{"compound": "Sb_Si at the coincidence interface of B20 CoSi(001) with O-terminated α-quartz SiO2(0001)", "system": "solute occupying the most open Si site, one per 1.54 nm², surface cells matched 8:7, rotated by 0°, SiO2 strained 2.9% and 1.8%", "method": "r²SCAN", "remark": "not checked against measurements; an idealized interface, with no sites tried inside the SiO2; the partner has distorted; the host has moments that may be an artifact; the interface was relaxed in a higher electronic state", "solute segregation energy, referenced to a substitutional site in bulk CoSi (negative values favour segregation) [eV]": -2.22}